PET-OMat-S (machine-learned potential) gives ordered Hf0.5Zr0.5Sb0.5As0.5 (space group #187) (remark: without LO-TO splitting) an ω_max(Γ) of 249 cm^-1.